Computed values

| crystal | system | method | remark | bonded Ru–H distance [Å] | Ru-Ru bond length (min) [Å] | longest Ru–Ru bond length [Å] |
|---|---|---|---|---|---|---|
| bare Ru(0001) slab | surface Ru atom (bonded to H and 9 Ru; level with the adsorbate-free surface's top heavy atom) beside reacted Hf(MeCp)2Me(OMe) (split into C13H17HfO (on Ru) and CH3 (on Ru)), adsorbed at an areal density of 0.63/nm² | r2SCAN+rVV10 | other products may be lower | 2.04 | 2.57 | 2.78 |